Computed values

r2SCAN+rVV10 run on GaMe3 adsorbed on AlN(0001), with NH2 on three in four of the top Al atoms and NH3 on the rest, undissociated, 1.00 molecules/nm² (remark: the slab has an unscreened polarization field) finished: substrate deformation energy E_def,sub = 0.25 eV, adsorbate strain energy (distortion/interaction analysis) = 0.39 eV, ΔE_int of the deformed adsorbate and slab = -1.47 eV, E_ads,nl (nonlocal dispersion part of the adsorption energy) = -0.37 eV
hybrid DFT (HSE06) run on monoclinic indium gallium zinc oxide (InGaZnO4) (#10), point defect W_In, ordered cation arrangement, most stable geometry at each charge q (remark: the supercell may bias an open shell's anisotropy; not checked against measurements) finished: E_f(strained) − E_f(unstrained) for q = +2 at EF = E_VBM, hydrostatic ΔV/V0 = -1.5% = 48 meV, E_f(strained) − E_f(unstrained) for q = +2 at EF = E_VBM, hydrostatic ΔV/V0 = +1.5% = -52 meV, E_form(ε_biax = -2%) − E_form(ε_biax = 0), (001) plane, q = +2, EF = EV = -381 meV, E_form(ε_biax = +2%) − E_form(ε_biax = 0), (001) plane, q = +2, EF = EV = 405 meV, ΔE^f (q = +2, EF = Ev, σ ∥ [100], ε = -1%) = -42 meV, ΔE^f (q = +2, EF = Ev, σ ∥ [100], ε = +1%) = 43 meV
DFT (r2SCAN) run on 4H-SiC (#186), point defect P_C, 4H phase, q = +1, C lattice site with 4 C–Si distances of 1.89 Å finished: average net Bader charge of 4 silicon atoms at a distance of 2.1 Å from the defect centre = 2.67 e, average net Bader charge of 9 carbon atoms at a distance of 3.1 Å from the defect centre = -2.73 e, average net Bader charge of 3 carbon atoms at a distance of 3.2 Å from the defect centre = -2.72 e, Bader charge of one Si atom 3.2 Å from the defect center = 2.73 e
a collision-limit estimate on PBE0-D3(BJ) run on the gas-phase reaction WF5(hmds) → WF5 + hmds, hmds: bis(trimethylsilyl)amido (remark: not checked against measurements) finished: common logarithm of an upper bound on the high-pressure-limit rate constant in s⁻¹ at 200 °C = -15.1, common logarithm of an upper bound on the high-pressure-limit rate constant in s⁻¹ at 300 °C = -8.6, common logarithm of an upper bound on the high-pressure-limit rate constant in s⁻¹ at 400 °C = -4.1